Simulation summary

gaseous Al(NMe3)2Cl3, from the crystal with space group Pnma, 4 formula units per primitive cell | rev-vdW-DF2 | dipole moment μ: 0.00 D | average Al–Cl bond length: 2.186 Å | average Al–N bond length: 2.200 Å
single Co impurity atom in fluorosilicate glass (FSG) (SiOF) with 7% F, charge -1, Fermi level at mid-gap, mean over cells' lowest sites | r²SCAN+rVV10 on r²SCAN geometries (remark: not checked against measurements; the glass is a bond-switching model) | solution energy referenced to bulk Co: 5.09 eV | dissolution energy with respect to a free Co atom: 0.20 eV
beta-Si3N4, Mg incorporated on the Si sublattice, charge -1, Cs symmetry, local vibrational mode: the 2nd highest of 3, mostly of atoms other than the defect's Mg | HSE06 at r²SCAN's lattice | harmonic frequency ω: 1202 cm-1
amorphous phase of In-Ga-Zn-O with 3:1:1 cation stoichiometry, O atom (neighbours Ga at 1.85 Å (which has 3 O), Zn at 2.03 Å (5 O), In at 2.26 Å (6 O), In at 2.33 Å (5 O); 2.81 Å from the defect) at an O vacancy holding one H (charge +1; as H on metal; the missing O was bonded to 2 In, 1 Ga and 1 Zn; nearest metals Ga at 1.9 Å, In at 2.4 Å, In at 2.5 Å, Zn at 2.6 Å and In at 3.4 Å) | HSE06 ΔSCF on r²SCAN geometries (remark: not checked against measurements; a learned potential made the glass; without the cell's charged background, about 0.2 eV higher per unit of positive charge) | O 1s core-level binding energy shift relative to the O average in the defect-free film: 0.08 eV
rutile TiO2 with 1 Al for Ti and 1 interstitial H in 8 formula units, lowest arrangement found, (110) film at -2% biaxial strain, space group P1, the ideal rutile cell's axes a ≤ b, single domain at 0 K and fixed strain | LDA (remark: the same calculation in r2SCAN+rVV10 missed its lab check; the cell is polar, so this may be a frozen ferroelectric's response; undoped rutile TiO2 comes out much too soft) | avg. static dielectric constant κ: 56.3 | static k value in the film thickness direction: 69.5 | static κ along the a axis: 49.3 | total (electronic + ionic) dielectric constant along b: 63.2 | static dielectric constant along c: 56.3
acetone adsorbed on TiN(111), with a full layer of O in the places of the next N, and H on one O in three, coverage 1.08 per nm², intact | r²SCAN+rVV10 (remark: an idealized termination) | min. d(H···O), H-bond with surface O-H as the donor: 1.72 Å
SiH3OCH(CH2N(CH3)2)(CH3) on NiSi(111) with mixed Ni–Si termination | detailed balance with unit sticking on rev-vdW-DF2 (remark: this method missed its lab check on binding energies; some starts fell apart, so it may be short-lived) | log10 of the thermal desorption rate constant k_des in s⁻¹ at 200 °C: 6.7 | log10 of the thermal desorption rate constant k_des in s⁻¹ at 300 °C: 8.7 | log10 of the thermal desorption rate constant k_des in s⁻¹ at 400 °C: 10.0
C adatom layer on the (211) face of iridium, 1.09 nm² cell | rev-vdW-DF2 (remark: lies above a mixture of thinner and denser layers in rev-vdW-DF2) | ΔEf per adsorbate at 6.4 nm^-2 vs. CH4(g) and H2(g), mean: 1.71 eV
hydroxylated monoclinic HfO2(-111), with 2.3 terminal OH and 2.3 bridging OH per nm², surface Hf atom (bonded to 7 O; 1.8 Å below the adsorbate-free surface's top heavy atom) beside reacted SiMe3(OMe) (split into C3H9Si (on O) and CH3O (on Hf)), coverage 0.76 per nm² | r²SCAN ΔSCF on r²SCAN+rVV10 geometries (remark: its lab check passed, but had no case like this; other products may be lower; less sure for a transition metal in a compound) | Hf 4f7/2 relative binding energy (substrate line set to zero): 0.17 eV | initial-state component of the Hf 4f7/2 binding energy shift with respect to the substrate line: 0.11 eV | final-state contribution to the Hf 4f7/2 core-level shift relative to the substrate peak: 0.06 eV
hexagonal La2O3 [P-3m1], Sn on La's site, charge -1 | r2SCAN | ⟨q_Bader⟩ over 2 La atoms at 3.8 Å from the defect centre: 2.09 e | ⟨q_Bader⟩ over 3 La atoms at 3.9 Å from the defect centre: 2.08 e | Q_O (Bader, single atom at r = 5.5 Å from the defect centre): -1.36 e
amorphous phase of In-Ga-Zn-O with 1:1:4 cation stoichiometry, O atom (neighbours Ga at 1.86 Å (which has 4 O), Zn at 1.97 Å (4 O), In at 2.06 Å (5 O)), defect-free, quenched sample 1, 1 eV broadening, energy scale calibrated to ZnO's measured peak | r²SCAN with a full core hole (remark: such values missed their lab check; a learned potential made the glass) | onset energy of the oxygen K-edge NEXAFS spectrum at the 0.25 Mb level: 531.93 eV | centroid energy of the O K-edge absorption spectrum between 528 and 548 eV: 538.45 eV | X-ray absorption peak energy Ep (O K edge, 1st of 4 peaks): 534.7 eV | O K-edge photoabsorption peak location (no. 2 of 4): 537.5 eV | E_peak (O K-edge absorption, peak 3 of 4): 541.6 eV | O K-edge NEXAFS peak position (4th of 4): 543.7 eV
hexagonal Ga2 La1 [P6/mmm], r2SCAN structure | LAK + Boltzmann transport with a constant mean free path (remark: not checked against measurements; the lattice has imaginary phonons at 295 K in one or more functionals) | transverse orbital magnetoresistance ratio averaged over three axes for field times mean free path of 100 T nm: 0.67 % | transverse orbital magnetoresistance ratio averaged over three axes for field times mean free path of 1000 T nm: 25 % | orbital Δρ/ρ (B ∥ I, three-axis average, Bℓ = 100 T nm): 0.24 % | orbital Δρ/ρ (B ∥ I, three-axis average, Bℓ = 1000 T nm): 12 %
oxygen vacancy (V_O) in amorphous InGaZnO4 quenched at 3 K/ps, mean over sites | HSE06 (remark: a learned potential made the glass; probably too shallow; leaves out levels buried in the valence band, so may be too shallow; some of its traps are shallow in r2SCAN, and may ionise in a larger cell) | occupied Kohn-Sham defect level with respect to the conduction band edge, charge 0: -1.47 eV
diamond cubic Si [Fd-3m], N on Si's site next to Pt on Si's site, charge 0, spin 1/2, about C1 symmetry, nucleus: Si with 4 Si at 2.35 to 2.36 Å, 5.98 Å from the atom with the most spin | DD-PBE0 on HSE06 geometries (remark: this charge is never the stable one) | Voronoi atomic spin population ρ: 0.031 electrons
amorphous In-Ga-Zn oxide (In:Ga:Zn = 3:1:2), In atom (bonded to 5 O at 2.13 to 2.19 Å), defect-free, quenched sample 6 | LAK on r²SCAN geometries (remark: such values missed their lab check, which had only other elements; a learned potential made the glass) | C_Q(¹¹⁵In): 209 MHz
Ru(0001) with 6.0 Cl/nm² on the terrace, etch step *RuO2Cl + *Cl → RuO2Cl2(g) (the Ru is an adatom, and takes Cl from the terrace), 1.01 nm² cell | r²SCAN+rVV10 (remark: the saddle may be that of another motion) | Bader atomic charge of the reacting chlorine atom in the transition-state structure: -0.47 e
amorphous Al2O3 with 7.2 OH per nm², reaction [C5H7O2]* + Hf(NMe2)4 → NMe2* + [C5H7O2]Hf(NMe2)3* (Hf(NMe2)4 = tetrakis(dimethylamido)hafnium) at a full inhibitor layer of acetylacetone (enol) (bound by Hacac + OH* → C5H7O2* + H2O; 3.6 per nm²), 1.11 nm² cell | r²SCAN+rVV10 (remark: not checked against measurements; one patch of a glass that a learned potential made; the slab has a lower form) | energy of the adsorbed products relative to the separated reactants: 0.18 eV
wurtzite GaN [P63mc], H in an interstitial position complexed with P incorporated on the N sublattice, charge +1, Cs symmetry, local vibrational mode: the 5th highest of 6 found about its light atoms, mostly of atoms other than the defect's H, in a phonon gap | r2SCAN (remark: its lab check passed, but had no case like this; the structure may be metastable in r2SCAN) | harmonic frequency ω: 443 cm-1 | harmonic wavenumber with deuterium substituted for the hydrogen atom of the defect: 436 cm-1
rutile-structured TiO2, (101) film at +2% biaxial strain, space group P1, the ideal rutile cell's axes, single domain at 0 K and fixed strain | LDA (remark: the same calculation in r2SCAN+rVV10 missed its lab check; its symmetry isn't settled; undoped rutile TiO2 comes out much too soft) | avg. static dielectric constant κ: 445 | static k value in the film thickness direction: 386 | static κ along the a axis: 301 | total (electronic + ionic) dielectric constant along b: 262 | static dielectric constant along c: 770
surface decomposition of AlBr2Cl* to AlBr2* + Cl* on the Al termination of Al3Ti(110) | harmonic transition-state theory on optB88-vdW//rev-vdW-DF2 (remark: the same calculation in rev-vdW-DF2 missed its lab check on barriers) | base-10 logarithm of the forward reaction rate constant in s⁻¹ at 200 °C: 10.6 | base-10 logarithm of the forward reaction rate constant in s⁻¹ at 300 °C: 11.0 | base-10 logarithm of the forward reaction rate constant in s⁻¹ at 400 °C: 11.3 | log10 kb (s⁻¹ per site, unit coverages) at 300 °C: 11.9 | log10 of the reaction probability per incident gas molecule at 300 °C: 0.0
Si(001)-(2×1) with H on the surrounding sites and one subsurface C atom right under the reaction site, reaction Si2H6(g) → SiH3* + SiH3* (dissociative adsorption) at the two atoms of one dimer (bare Si and bare Si), 2.36 nm² cell | HSE06-D3(BJ)//r²SCAN+rVV10 (remark: not checked against measurements) | ΔE_ads before reaction (negative if bound): -0.70 eV | reaction energy with the separated reactants as the zero of energy, to the product: -2.92 eV
the gas-phase ion-pair formation e⁻ + GeH(vinyl) → GeH⁺ + C2H3⁻ + e⁻ | B2GP-PLYP-D3(BJ)//ωB97X-D3(BJ) (remark: not checked against measurements) | thermochemical onset at 0 K: 10.33 eV
Si,C-codoped wurtzite Al0.67Sc0.33N with 2.08% of the cation sites occupied by Si and 2.08% of the anion sites by C, stress-free, one quasi-random Al31Sc16SiCN47 cell | r²SCAN+rVV10 | mass density: 3.392 g/cc | effective frequency of polar phonons polarized perpendicular to c: 616 cm-1 | effective IR-active phonon frequency for E ∥ c: 486 cm-1
the gas-phase dissociation IrCp(NMe3) → Ir(NMe3) + Cp | B2GP-PLYP-D3(BJ)//ωB97X-D3(BJ) (remark: not checked against measurements; spin-contaminated) | dissociation energy at 0 K: 3.64 eV
amorphous Ti42C17N41, without spin | r2SCAN (remark: a learned potential made the glass) | mean net atomic charge of C from Bader analysis: -0.75 e | mean net atomic charge of N from Bader analysis: -1.59 e | mean net atomic charge of Ti from Bader analysis: 1.89 e
amorphous SiO2 (4.1 OH per nm²) that has undergone O-H* + WF6 → O-WF5* + HF, reaction WF5* + H2 → WHF4* + HF, 1.45 nm² cell, gas at 10 Pa | transition-state theory on optB88-vdW//r²SCAN+rVV10 (remark: not checked against measurements; one patch of a glass that a learned potential made; the reference surface relaxed to a lower form; the slab has a lower form) | log10 of net reaction events per site per second at 150 °C, disregarding competing reactions: -18.4 | log10 of net reaction events per site per second at 250 °C, disregarding competing reactions: -14.5 | log10 of net reaction events per site per second at 350 °C, disregarding competing reactions: -11.8 | log10 of net reaction events per site per second at 450 °C, disregarding competing reactions: -9.8
native oxide of tungsten, modeled as amorphous WO3 with 4.1 OH per nm², reaction O-H* + RuCp2 → O-Ru(C5H5)* + CpH (RuCp2 = bis(cyclopentadienyl)ruthenium), 1.46 nm² cell, gas at 10 Pa | transition-state theory on rev-vdW-DF2//r²SCAN+rVV10 (remark: this method missed its lab check on sticking probabilities; an approximate top, which may be no true saddle; one patch of a glass that a learned potential made; other bonds change too; with estimated vibrations) | log10 of net reaction events per site per second at 150 °C, disregarding competing reactions: -3.6 | log10 of net reaction events per site per second at 250 °C, disregarding competing reactions: -2.9 | log10 of net reaction events per site per second at 350 °C, disregarding competing reactions: -2.4 | log10 of net reaction events per site per second at 450 °C, disregarding competing reactions: -2.0
clean Si0.5Ge0.5(001)-(2×1) strained to Si (−2.0%), reaction P (adatom) + Si (top layer) → P (top layer) + Si (adatom) (an adatom's exchange into the top layer), 2.36 nm² cell | RPBE//r²SCAN+rVV10 (remark: not checked against measurements; one random arrangement of the alloy) | net energy change on reaction, ΔE: 0.00 eV | reaction energy to the product, at the best site found: -0.13 eV
B20 CoSi, r2SCAN structure | r²SCAN + Boltzmann transport with a constant mean free path (remark: this method missed its lab check; may not be converged; the bands' parts of the mean Hall coefficient nearly cancel, so unequal scattering could change even its sign) | apparent Hall density at T = 295 K based on the magnitude of the average RH: 0.361 ×10²² cm⁻³ | μ_Hall/ℓ (T = 295 K, MFP ℓ in nm): 1.52 cm2/V·s
H adatom defect on a suspended 1T-PtS2 monolayer | r²SCAN+rVV10 (remark: such values missed their lab check) | (+/0) defect level above the top of the valence band: 0.95 eV | (+/0) defect level below the bottom of the conduction band: 1.11 eV | vacuum-referenced (+1/0) charge transition level: -5.73 eV | (0/−) defect level above the top of the valence band: 1.80 eV | (0/−) defect level below the bottom of the conduction band: 0.26 eV | vacuum-referenced (0/-1) charge transition level: -4.88 eV
layered hexagonal Ga0.75Sc0.25N doped with 8.33 cat% Y, held flat, stress-free, one quasi-random Ga32Sc12Y4N48 cell | r2SCAN (remark: not checked against measurements) | lattice parameter a: 3.477 Å | c: 4.632 Å
equilibrium in water between reactants [Si(C2O4)(OH)3]⁻ + C2H2O4 and products [Si(C2O4)2(OH)(H2O)]⁻ + H2O, ligand, in any protonation state: oxalate | ωB97M-V/SMD//B3LYP-D4 with no outer waters (remark: not checked against measurements, and ωB97M-V/SMD's mean absolute error on binding constants is 8.1 log units) | log Keq at 25 °C: 3.7 | standard molar Gibbs energy of reaction at 25 °C: -21.0 kJ mol⁻¹